Simulation summary

orthorhombic CdSTe2Zn2 [Imm2], Cl(S) center, sublattice concentration 1/5 by DFT-r2SCAN (remark: doubtful: the cells may differ in a second way, such as a distortion that only some of them made, so their differences needn't come from the stated change) => average distance from the impurity site to the 4 nearest atoms 2.871 angstrom
hexagonal barium palladium phosphide BaPdP [P-6m2], neutral Pd(P) center, supercell size: 24 atoms by DFT-r2SCAN (remark: doubtful) => N(E) within ~0.4 eV of EF 0.487 states/eV per atom
monoclinic Bi3SbSc4 [P2/c], (010) surface plane, film thickness 8.3 Å by DFT-HSE06 => work function 4.05 eV
tetragonal tantalum vanadium tungsten silicide TaV2W2Si10 [I4/mmm] by OFR2 => N(E) within ~0.4 eV of EF 0.282 states/eV per atom